{"formula": "InGaZnO4 (IGZO)", "sg": "P2/m", "case": "vacancy–tungsten complex (Vac_Zn–W_In), ordered-cation cell, In site, coordination number 6 (O), d_avg = 2.19 Å, M = 1 μB (q = +2), M = 0 μB (q = +1)", "xc": "DFT-HSE06", "remark": "such values missed their lab check", "relaxation energy in charge state +2, from the equilibrium geometry of charge state +1 [eV]": 0.86, "HR factor, q = +2, starting at the q = +1 geometry": 32, "effective phonon energy ħΩ in charge state +2, along the +2/+1 configuration coordinate [meV]": 21, "relaxation energy in charge state +1, from the equilibrium geometry of charge state +2 [eV]": 1.48, "HR factor, q = +1, starting at the q = +2 geometry": 44, "effective phonon energy ħΩ in charge state +1, along the +2/+1 configuration coordinate [meV]": 30}
{"formula": "β-gallium oxide", "sg": "C2/m", "case": "vacancy–calcium complex (Vac_Ga–Ca_Ga), first Ga site 4-coordinate by O, mean 1.84 Å, second Ga site 6-coordinate by O, mean 2.00 Å, spin-only moments 0 μB (charge -2) and 1 μB (charge -3), charge -2 in a higher-lying local minimum", "xc": "DFT-HSE06", "remark": "one charge is never the lowest (negative U); may be a broken-symmetry spin state; the pair isn't bound at some charges; an unsure charge correction; such values missed their lab check", "relaxation energy in charge state -2, from the equilibrium geometry of charge state -3 [eV]": 1.07, "HR factor, q = -2, starting at the q = -3 geometry": 26, "effective phonon energy ħΩ in charge state -2, along the -2/-3 configuration coordinate [meV]": 35, "relaxation energy in charge state -3, from the equilibrium geometry of charge state -2 [eV]": 1.35, "HR factor, q = -3, starting at the q = -2 geometry": 30, "effective phonon energy ħΩ in charge state -3, along the -2/-3 configuration coordinate [meV]": 40}
{"formula": "AlN (aluminum nitride)", "case": "hydrogen–calcium complex (H_i–Ca_Al), spin magnetic moments of 1 and 0 μB in charge states -1 and -2, respectively", "xc": "DFT-HSE06", "remark": "one charge is never the lowest (negative U); the pair isn't bound at some charges; such values missed their lab check", "relaxation energy in charge state -1, from the equilibrium geometry of charge state -2 [eV]": 1.12, "HR factor, q = -1, starting at the q = -2 geometry": 18, "effective phonon energy ħΩ in charge state -1, along the -1/-2 configuration coordinate [meV]": 56, "relaxation energy in charge state -2, from the equilibrium geometry of charge state -1 [eV]": 1.37, "HR factor, q = -2, starting at the q = -1 geometry": 20, "effective phonon energy ħΩ in charge state -2, along the -1/-2 configuration coordinate [meV]": 65}
{"formula": "GaAs (gallium arsenide)", "case": "bismuth replacing gallium (Bi_Ga)", "xc": "DFT-HSE06", "remark": "unreliable, as a larger cell changes the relaxation energy greatly", "reorganization energy for hole capture by the q = 0 defect [eV]": 0.27}
{"formula": "baddeleyite (zirconia)", "case": "selenium replacing oxygen (Se_O), O site type: 4 × Zr at mean 2.21 Å, spin polarization 0 μB at q = +6 and 1 μB at q = +5, metastable minimum used for q = +6", "xc": "DFT-HSE06", "remark": "it has rearranged away from the named sites; one charge is never the lowest (negative U); an unsure charge correction; such values missed their lab check", "relaxation energy in charge state +6, from the equilibrium geometry of charge state +5 [eV]": 1.93, "relaxation energy in charge state +5, from the equilibrium geometry of charge state +6 [eV]": 3.07}
{"formula": "monoclinic HfO2", "sg": "P21/c", "case": "W on Hf's site next to a vacancy of Hf, net spin 2 μB at charge +2 and 1 μB at charge +1", "xc": "HISS", "remark": "the same atoms are lower as another defect; the pair isn't bound at some charges; such values missed their lab check", "relaxation energy in charge state +2, from the equilibrium geometry of charge state +1 [eV]": 1.61, "HR factor, q = +2, starting at the q = +1 geometry": 49, "effective phonon energy ħΩ in charge state +2, along the +2/+1 configuration coordinate [meV]": 29, "relaxation energy in charge state +1, from the equilibrium geometry of charge state +2 [eV]": 1.72, "HR factor, q = +1, starting at the q = +2 geometry": 50, "effective phonon energy ħΩ in charge state +1, along the +2/+1 configuration coordinate [meV]": 30}
{"formula": "alpha-alumina", "sg": "R-3c", "case": "nickel interstitial (Ni_i), spin magnetic moments of 1 and 0 μB in charge states -1 and -2, respectively", "xc": "DD-r²SCAN", "remark": "one charge is never the lowest (negative U); such values missed their lab check", "relaxation energy in charge state -1, from the equilibrium geometry of charge state -2 [eV]": 1.79, "relaxation energy in charge state -2, from the equilibrium geometry of charge state -1 [eV]": 2.41}
{"formula": "4H-silicon carbide", "case": "titanium–phosphorus complex (Ti_Si–P_C), on the quasi-cubic site of C and the quasi-cubic site of Si, net spin 0 μB at charge +1 and 1 μB at charge 0", "xc": "DFT-r2SCAN", "remark": "such values missed their lab check", "relaxation energy in charge state +1, from the equilibrium geometry of charge state 0 [eV]": 0.33, "HR factor, q = +1, starting at the q = 0 geometry": 4.8, "effective phonon energy ħΩ in charge state +1, along the +1/0 configuration coordinate [meV]": 59, "relaxation energy in charge state 0, from the equilibrium geometry of charge state +1 [eV]": 0.32, "HR factor, q = 0, starting at the q = +1 geometry": 4.7, "effective phonon energy ħΩ in charge state 0, along the +1/0 configuration coordinate [meV]": 58}
{"formula": "hexagonal lanthanum oxide", "case": "vanadium replacing lanthanum, spin magnetic moments of 3 and 4 μB in charge states -1 and -2, respectively, metastable in charge state -1", "xc": "DFT-r2SCAN", "remark": "it has rearranged away from the named sites; such values missed their lab check", "relaxation energy in charge state -1, from the equilibrium geometry of charge state -2 [eV]": 1.09, "HR factor, q = -1, starting at the q = -2 geometry": 34, "effective phonon energy ħΩ in charge state -1, along the -1/-2 configuration coordinate [meV]": 27, "effective phonon energy ħΩ in charge state -2, along the -1/-2 configuration coordinate [meV]": 27}
{"formula": "β-Si3N4", "sg": "P63/m", "case": "B on Si's site next to C on Si's site, net spin 1 μB at charge -2 and 0 μB at charge -3", "xc": "DD-r²SCAN", "remark": "the pair isn't bound at some charges; such values missed their lab check", "relaxation energy in charge state -2, from the equilibrium geometry of charge state -3 [eV]": 2.76, "relaxation energy in charge state -3, from the equilibrium geometry of charge state -2 [eV]": 2.08}
{"formula": "Si (silicon)", "case": "zinc–indium complex (Zn_Si–In_Si), spin magnetic moments of 1 and 0 μB in charge states 0 and -1, respectively", "xc": "DFT-HSE06", "remark": "such values missed their lab check", "relaxation energy in charge state 0, from the equilibrium geometry of charge state -1 [eV]": 0.03, "HR factor, q = 0, starting at the q = -1 geometry": 1.6, "effective phonon energy ħΩ in charge state 0, along the 0/-1 configuration coordinate [meV]": 21, "relaxation energy in charge state -1, from the equilibrium geometry of charge state 0 [eV]": 0.05, "HR factor, q = -1, starting at the q = 0 geometry": 2.1, "effective phonon energy ħΩ in charge state -1, along the 0/-1 configuration coordinate [meV]": 26}
{"formula": "h-BN", "sg": "P63/mmc", "case": "B on N's site, net spin 1 μB at charge -1 and 0 μB at charge -2", "xc": "DFT-r2SCAN", "remark": "such values missed their lab check", "relaxation energy in charge state -1, from the equilibrium geometry of charge state -2 [eV]": 1.11, "relaxation energy in charge state -2, from the equilibrium geometry of charge state -1 [eV]": 0.82}
{"formula": "diamond-cubic Ge", "sg": "Fd-3m", "case": "S on Ge's site next to Sn on Ge's site, net spin 0 μB at charge +2 and 1 μB at charge +1", "xc": "DD-r²SCAN", "remark": "such values missed their lab check", "relaxation energy in charge state +2, from the equilibrium geometry of charge state +1 [eV]": 0.04, "HR factor, q = +2, starting at the q = +1 geometry": 2.5, "effective phonon energy ħΩ in charge state +2, along the +2/+1 configuration coordinate [meV]": 14, "relaxation energy in charge state +1, from the equilibrium geometry of charge state +2 [eV]": 0.03, "HR factor, q = +1, starting at the q = +2 geometry": 2.3, "effective phonon energy ħΩ in charge state +1, along the +2/+1 configuration coordinate [meV]": 14}
{"formula": "InP (indium phosphide)", "case": "chromium replacing indium (Cr_In), spin magnetic moments of 3 and 4 μB in charge states 0 and -1, respectively", "xc": "HISS", "remark": "such values missed their lab check", "relaxation energy in charge state 0, from the equilibrium geometry of charge state -1 [eV]": 0.22, "HR factor, q = 0, starting at the q = -1 geometry": 12, "effective phonon energy ħΩ in charge state 0, along the 0/-1 configuration coordinate [meV]": 16, "relaxation energy in charge state -1, from the equilibrium geometry of charge state 0 [eV]": 0.22, "HR factor, q = -1, starting at the q = 0 geometry": 12, "effective phonon energy ħΩ in charge state -1, along the 0/-1 configuration coordinate [meV]": 17}
{"formula": "HfZrO4", "sg": "Pc", "case": "vacancy of O next to interstitial H, on the O site with 1 Hf + 2 Zr neighbours at a mean 2.11 Å, net spin 0 μB at charge +1 and 1 μB at charge 0", "xc": "DFT-HSE06", "remark": "one charge is never the lowest (negative U); such values missed their lab check", "relaxation energy in charge state +1, from the equilibrium geometry of charge state 0 [eV]": 0.94, "HR factor, q = +1, starting at the q = 0 geometry": 22, "effective phonon energy ħΩ in charge state +1, along the +1/0 configuration coordinate [meV]": 35, "effective phonon energy ħΩ in charge state 0, along the +1/0 configuration coordinate [meV]": 31}
{"formula": "CaF2", "sg": "Fm-3m", "case": "La on Ca's site, net spin 0 μB at charge +1 and 1 μB at charge 0", "xc": "HISS", "remark": "from an extrapolated curve; such values missed their lab check", "relaxation energy in charge state 0, from the equilibrium geometry of charge state +1 [eV]": 1.53, "HR factor, q = 0, starting at the q = +1 geometry": 37}